Crystal	Space group	System	Functional	Remark	Ionization energy [eV]
BaSe2S	P-421m	(100) surface, 7.1 Å film	HSE03	-	5.6
Mg2AgGaS4	I-42m	(100) surface, 8.5 Å film	TASK	-	6.6
SnSSe	P6_3mc, #186	two-dimensional (2D) nanosheet, 2L	LAK	doubtful	6.8
LaCuO3 (100) surface	Pbcm, #57	8.0 Å thick layer	r²SCAN+D3(BJ)	-	5.1
BeZnS2	-	thin (010)-oriented layer, thickness ≈ 12 Å, indexed as {10-10} in the underlying hexagonal cell, Se substituted for the outermost S	HSE06	-	6.2
InGaAl2O6 (001) surface	C2/c, #15	10.4 Å thick layer	HSE06	-	7.9
double perovskite Ca2ScSbO6 (010) surface	-	8.5 Å thick layer	r2SCAN	-	6.4
Sc2InN3	Pmmn	(010) surface, 9.1 Å film	HSE06	-	4.4
HgZn4STe4 (11-20) surface	R3m, #160	4.3 Å thick layer	HSE06	-	6.0
In2Al3Sb5 (100) surface	I-4m2, #119	4.5 Å thick layer	MGGAC	-	5.5
CdZn2Se3 (11-20) surface	P3m1, #156	6.1 Å thick layer	PBEsol	-	5.7
CsAuF6 (11-20) surface	R-3m, #166	12.1 Å thick layer	PBEsol	-	8.7
Rb2KCoH6 (110) surface	Fm-3m, #225	8.8 Å thick layer	HISS	-	5.3
CsCaSbCl6 (11-20) surface	P312, #149	3.5 Å thick layer	r2SCAN	-	6.8
CsRbBr2F2 (110) surface	I4mm, #107	11.8 Å thick layer	HISS	-	7.2
Tl2HgBr4 (110) surface	C2/m, #12	8.4 Å thick layer	AM05	-	6.1
PbGe2Br6	-	two-dimensional (2D) nanosheet	HISS	-	7.4
Cd5SeTe4 (100) surface	Imm2, #44	9.1 Å thick layer	HISS	-	6.1
tetragonal CsSrCl3 (100) surface	-	11.6 Å thick layer	PBEsol+D4+SOC	-	6.8
K2CdSnS4	I-42m	(001) surface, 13.4 Å film	optB88-vdW	-	6.0
CdHg2S3 (100) surface	I-4m2, #119	6.2 Å thick layer	HSE06	-	6.1
Ge5S2Se2Te (010) surface	Cm, #8	3.9 Å thick layer	rev-vdW-DF2	-	4.9
BiNbO4 (110) surface	Cmc2_1, #36	11.3 Å thick layer	PBEsol	-	6.4
N2S3Cl2	P2_1, #4	two-dimensional (2D) nanosheet, 3L	rVV10	doubtful	5.5
RbMgCrF6 (11-20) surface	P312, #149	10.5 Å thick layer	HSE06	-	8.2
Mn2ZrWO8 (010) surface	Cmmm, #65	10.5 Å thick layer	PBEsol	not the ground state	6.0
MgHg2Se3	Imm2	(100) surface, 4.3 Å film	PBEsol	-	5.6
CoSnF6 (10-10) surface	R-3, #148	4.5 Å thick layer	PBEsol	-	6.3
Cs2CuAuCl2Br4 (100) surface	I4/mmm, #139	7.5 Å thick layer	r2SCAN	-	6.2
FrRb2Br3 (10-10) surface	P-3m1, #164	8.6 Å thick layer	PBEsol	-	4.9
SrZn2F6 (010) surface	C2/m, #12	4.0 Å thick layer	r²SCAN+SOC	-	8.0
LuH2O2Cl (010) surface	P2_1/m, #11	5.2 Å thick layer	PBEsol	-	7.1